DFT results

According to HSE06@PBE, zincblende BeO has a calculated band gap of 8.7 eV. In the lab, BeO (P63mc) shows a band gap of 10.6 eV.
According to AM05, NbAlCo intermetallic (P6_3/mmc) has a volume of 14 Å³/atom.